Calculated properties

compound, symmetry, system, functional, remark, result
NpTe, Fm-3m, -, DFT (LDA), -, volume 28 Å³/atom
wurtzite InN, P63mc, "Rh substituting for In, 1 in 18", r2SCAN+SOC, -, substitution energy 3.6 eV
Ca3Mg2Al7 intermetallic, "C2/m, No. 12", -, DFT-PBEsol, -, density of states within about 0.4 eV of the Fermi level 0.425 states/eV per atom
calcium scandium aluminum selenide Ca2Sc2AlSe6, "C2/m, No. 12", -, r2SCAN+D3(BJ)-ATM, -, density of states within about 0.4 eV of the Fermi level 0.352 states/eV per atom; energy of mixing from Ca2Sc3Se6 and Ca2Al3Se6 in the C2/m structure 5.878 meV/atom
MnFe8Pt2Pd intermetallic, "Pm, No. 6", "neutral Mn antisite on the Fe site (site 2 of 5), 24-atom cell", DFT (r2SCAN), "not the ground state; doubtful: the cells may differ in a second way, such as a distortion that only some of them made, so their differences needn't come from the stated change", density of states within about 0.4 eV of the Fermi level 0.637 states/eV per atom; spin polarisation near the Fermi level -49.86 %; net spin moment of the cell 55.95 μB
Ge10SiC, "Cm, No. 8", "neutral Ge vacancy defect (site 4 of 10), 36-atom cell, from the pure elements", hybrid DFT (HSE06), doubtful: it includes the strain energy of another functional's geometry, formation energy 2.9 eV
Sc2FeCo3 intermetallic, "R-3m, No. 166", -, DFT (r2SCAN), -, lattice constant a 4.966 Å; lattice constant c 11.71 Å
aluminum niobium carbide AlNbC2, "R-3m, No. 166", "(11-20) surface plane, 6.2 Å film", DFT-PBEsol, -, surface energy 2.8 J/m2
Mg2ScZn intermetallic, "I4/mmm, No. 139", "(100) surface plane, 11.3 Å film", r2SCAN+D3(BJ), doubtful: it includes the strain energy of another functional's geometry, surface energy 1.3 J/m2
indium phosphide InP, -, "thin film exposing the (110) face, about 10 Å thick", r2SCAN+rVV10, -, calculated smallest direct gap 1.494 eV
Sr2CaRuO6, Fm-3m, -, LDA (VWN), not the ground state, magnetic moment 0.1 μB/atom
Zr6TeSe5, "P-62m, No. 189", -, PET-OMat-S (machine-learned potential), -, volume 21 Å³/atom
ZrTiCu intermetallic, "P4/nmm, No. 129", -, DFT-PBEsol, -, volume 17 Å³/atom
cesium manganese chloride Cs2MnCl4, "C2/m, No. 12", "Au at the Mn position, 1 in 4", DFT (r2SCAN), -, lattice constant a 7.413 Å; lattice constant b 7.410 Å; lattice constant c 9.104 Å; mean distance from the doped site to its 6 nearest neighbours 2.707 Å; change in volume per atom 2.538 %
Ta3WCo8 intermetallic, "P3m1, No. 156", -, PBEsol+DMFT, -, largest lasting moment of a d shell in the paramagnet 0.300 μB; largest instantaneous moment of a d shell 1.492 μB
magnesium cadmium mercury telluride Mg3Cd2HgTe6, "Cm, No. 8", -, hybrid DFT (HSE06), -, formation energy -0.8 eV/atom
silver manganese aluminum sulfide Ag2MnAlS4, "C2, No. 5", -, MACE-MPA-0 (machine-learned potential), -, volume 22 Å³/atom
CsCu4S3, P4/mmm, "Co substituting for Cu, 1 in 16", PET-OMat-S (machine-learned potential), -, substitution energy 0.3 eV
L12 TaCo3, "Pm-3m, No. 221", "Sb at the Ta position, 25% Sb", DFT (r2SCAN), -, lattice constant a 3.612 Å; mean distance from the doped site to its 12 nearest neighbours 2.576 Å; change in volume per atom 1.023 %
CoNiCu3 intermetallic, "R3m, No. 160", "(11-20) surface plane, 5.0 Å film", r2SCAN+rVV10, -, magnetic moment 0.5 μB/atom
Ti2Cu3Al intermetallic, "Cmmm, No. 65", "(100) surface plane, 8.3 Å film", BEEF-vdW, -, density of states within about 0.2 eV of the Fermi level 0.810 states/eV per atom; spin polarisation near the Fermi level 11.33 %; largest spin moment on one atom 0.889 μB
Co2Ni intermetallic, -, "thin film exposing the (001) face, about 10 Å thick ({100} on the underlying cubic axes), with Rh for the outermost Co", DFT-PBEsol, -, work function 5.0 eV
titanium hafnium tantalum selenide TiHfTaSe6, "P3m1, No. 156", "neutral native Ta interstitial, 36-atom cell, from the pure elements", rev-vdW-DF2, doubtful: it includes the strain energy of another functional's geometry, formation energy -0.5 eV
Hf3TiSe4Te4, P3m1, "Ta substituting for Hf (next to 3 Se and 3 Te), 1 in 9", rev-vdW-DF2, -, density of states within about 0.4 eV of the Fermi level 0.390 states/eV per atom
Hf6C, P-31m, -, DFT (r2SCAN), -, lattice constant a 5.598 Å; lattice constant c 5.200 Å
Nb3Au intermetallic, "P4/mmm, No. 123", -, WC, -, density of states within about 0.2 eV of the Fermi level 0.966 states/eV per atom; mean Fermi velocity 3.634 10⁵ m/s
barium magnesium germanide BaMgGe, "P213, No. 198", "neutral Ba vacancy defect, 24-atom cell", DFT (r2SCAN), -, mean outward shift of the defect site's first shell of neighbours -0.007 Å; largest shift of a host atom 0.254 Å
TiCoAl intermetallic, "Cmcm, No. 63", "neutral Ti vacancy defect, 36-atom cell", HSE12s, -, density of states within about 0.4 eV of the Fermi level 0.384 states/eV per atom
indium gallium aluminum arsenide In4GaAl2As7, "R3m, No. 160", -, PBEsol+D3(BJ), -, calculated gap between filled and empty levels 0.000 eV
calcium nickel ruthenium germanide CaNiRuGe2, "I-4m2, No. 119", "Cu at the Ru position, 1 in 5", optB88-vdW, -, density of states within about 0.4 eV of the Fermi level 0.491 states/eV per atom
BaCaO20, I4/mmm, -, GAM, -, density of states within about 0.4 eV of the Fermi level 0.859 states/eV per atom
B20 CoSi, P213, "Be substituting for Si, 25% Be", DFT (r2SCAN), -, lattice constant a 4.348 Å; mean distance from the doped site to its 13 nearest neighbours 2.486 Å; change in volume per atom -2.391 %